Calculated properties

MS-PBEl gives the (100) face of CaCu2Al2 in P4/nmm (8.3 Å film) (remark: doubtful: it includes the strain energy of another functional's geometry) a γ_surf of 1.09 J/m². DFT (PBEsol) predicts that the (110) face of NaLiZnSe2 in C2/m (15.2 Å film) has a γ_surf of 0.49 J/m². r2SCAN+rVV10 gives the (100) face of HfWO4 in I41md (10.2 Å film) a γ_surf of 1.39 J/m². HSE06 hybrid DFT predicts that the (110) face of NbRu2Fe in P4/mmm (4.4 Å film) (remark: doubtful: it includes the strain energy of another functional's geometry) has a γ_surf of 2.54 J/m². SG4 predicts that the (110) face of Ir2Rh in P4/mmm (7.6 Å film) (remark: doubtful: it includes the strain energy of another functional's geometry) has a γ_surf of 3.31 J/m². DFT-LDA predicts that the (010) face of Ag2CrGaF8 in Cmmm (3.8 Å film) (remark: doubtful: it includes the strain energy of another functional's geometry) has a γ_surf of 0.19 J/m². HSE06 hybrid DFT gives the (110) face of RuPtNi2 in P4/mmm (7.4 Å film) (remark: doubtful: it includes the strain energy of another functional's geometry) a γ_surf of 2.55 J/m². HSE06 hybrid DFT predicts that the (11-20) surface of MgPbSnSe3 in P3m1 (6.2 Å film) has a γ_surf of 0.43 J/m². PBEsol+D3(BJ) predicts that the (100) face of In2Al3P5 in C2 (13.3 Å film) (remark: doubtful: it includes the strain energy of another functional's geometry) has a γ_surf of 1.38 J/m². DFT (PBEsol) gives the (001) surface of Pd6CuGa5 in P2/m (6.1 Å film) a γ_surf of 1.17 J/m². r2SCAN meta-GGA predicts that the (100) face of SrAu2AgGe in Imm2 (8.8 Å film) has a γ_surf of 0.84 J/m². MACE-MPA-0 (machine-learned potential) predicts that the (110) face of Ta8Cr in I4/mmm (13.8 Å film) has a γ_surf of 2.30 J/m². HISS predicts that the (100) surface of BaY2NiO5 in Immm (3.7 Å film) (remark: not the ground state; doubtful: it includes the strain energy of another functional's geometry) has a γ_surf of 1.13 J/m². DFT (PBEsol) gives the (100) face of AgCuAl2Te4 in I-42m (15.2 Å film) a γ_surf of 0.80 J/m². HSE06 hybrid DFT predicts that the (001) face of Au6Cu5 in Immm (5.9 Å film) (remark: doubtful: it includes the strain energy of another functional's geometry) has a γ_surf of 1.04 J/m². r2SCAN+rVV10 gives the (010) face of LaCoC2 in Cc (8.1 Å film) a γ_surf of 1.59 J/m². r2SCAN meta-GGA gives the (100) surface of UFe2Si2 in I4/mmm (3.9 Å film) (remark: doubtful) a γ_surf of 1.91 J/m². r2SCAN meta-GGA predicts that the (10-10) face of Ta2Co3Sn in P63/mmc (4.3 Å film) has a γ_surf of 2.94 J/m². optB88-vdW gives the (101) face of Ca5Ga in P4/mmm (10.9 Å film) (remark: doubtful: it includes the strain energy of another functional's geometry) a γ_surf of 0.86 J/m². HSE06 hybrid DFT predicts that the (110) face of Pt2Cu3 in P42/m (8.2 Å film) (remark: doubtful: it includes the strain energy of another functional's geometry) has a γ_surf of 1.84 J/m². DFT (PBEsol) gives the (100) face of UCuBi2 in P4/nmm (6.8 Å film) (remark: not the ground state) a γ_surf of 0.94 J/m². r2SCAN meta-GGA gives the (11-20) face of HgZn3Se4 in P3m1 (6.1 Å film) a γ_surf of 0.30 J/m². r2SCAN meta-GGA predicts that the (10-10) surface of Y3Cu2In3 in P-62m (6.5 Å film) has a γ_surf of 1.42 J/m². r2SCAN meta-GGA predicts that the (010) surface of Li2TiO3 in C2/c (8.6 Å film) has a γ_surf of 2.27 J/m².